Simulation summary

[LDA] In₅GaAs₂Sb₄ in C2, (100) surface, 20.1 Å thin film (remark: doubtful: it includes the strain energy of another functional's geometry): γ_surf = 0.56 J/m2
[r2SCAN] GaAl₂As₃ in Pm: a-axis length = 6.946 Å, b lattice parameter = 4.015 Å, lattice constant c = 9.825 Å, interaxial angle β in the conventional cell = 90.04 deg
[EAM (force field)] FeCo₅ in P3̄m1: mean atomic volume = 11.2 Å³ per atom
[HSE06] CsRbH₂Cl₄ in I422, (100) surface, 7.2 Å thin film: calculated band gap = 6.46 eV
[r2SCAN+D3(BJ)] InSe2 in C2/m: mean atomic volume = 26.1 Å³ per atom
[r2SCAN+rVV10] Bi2InSb3Te9 in P3m1, Ge substituting for Bi (site 1 of 2), 1 in 6: energy of substitution = 0.83 eV
[HSEsol] Mo₆Ni₇ in R3̄m, (101̄1) surface, 8.0 Å thin film: calculated band gap = 0.00 eV
[HSE12] NbSe₂Cl₂ in P1̄, freestanding sheet, 1 monolayer: electron affinity = 3.63 eV
[HSE12s] Ba₃Sr in Cmcm, (001) surface, 10.3 Å thin film: electron work function = 2.41 eV
[mTASK] HfZrAsP in P6₃mc, chlorine at the phosphorus position (Cl_P), substituted fraction x = 1/8: density of electronic states g(E) within roughly 0.4 eV on either side of the Fermi level = 0.279 states/eV per atom
[r2SCAN+rVV10] Ni3In2 in P63/mmc, (10-11) surface, 8.5 Å film: density of electronic states g(E) within roughly 0.2 eV on either side of the Fermi level = 0.584 states/eV per atom
[HSE06] Cu2HgSnSeTe3 in Cm, S substituting for Se, 1 in 4 (remark: doubtful: it includes the strain energy of another functional's geometry): energy of substitution = 0.07 eV
[PBEsol] Ni₂CuSn₄ in R3̄m: density of electronic states g(E) within roughly 0.2 eV on either side of the Fermi level = 0.350 states/eV per atom
[PBEsol] SrCaZn₂Sn₂ in P3m1, (112̄0) surface, 7.0 Å thin film: avg. NN distance r_NN = 2.901 Å, height difference between the highest and lowest nuclei in the film = 5.007 Å, minimum atomic pair distance r_min = 2.695 Å
[HSE06] MgLa₂FeO₆ in R3̄ (remark: doubtful: the run may have ended in a false, metastable or unconverged electronic or spin state): highest spin magnetic moment among all atomic sites = 1.859 μB
[PBEsol] Nb2VMo in Fm-3m, (110) surface, 11.2 Å film: γ_surf = 2.61 J/m2